DFT results

r2SCAN meta-GGA gives an O atom (bonded to 2 In and 1 Ga; 3.75 Å from the defect) at an O vacancy (charge +2; the missing O was bonded to 2 In and 2 Ga; nearest metals In at 2.0 Å, Ga at 2.3 Å, Ga at 2.4 Å, In at 2.5 Å and In at 3.5 Å) in amorphous In-Ga oxide (In:Ga = 1:2) (remark: such values missed their lab check; a learned potential made the glass) a ¹⁷O QCC (C_Q) of 4.35 MHz and a η (EFG) of 0.64.

LAK on r2SCAN geometries predicts that an O atom (bonded to 2 In and 1 Ga at 1.88 to 2.04 Å) in amorphous mixed oxide of indium, gallium and zinc in the atomic proportions 2:3:1 (melt-quench model no. 5, without defects) (remark: such values missed their lab check; a learned potential made the glass) has a ¹⁷O QCC (C_Q) of 4.87 MHz.